Simulation summary

1. Sr4CuMn2O9 (P1, triclinic): r²SCAN+U+rVV10 ρ_calc 5.40 g/cm3, energy relative to competing phases -8 meV per atom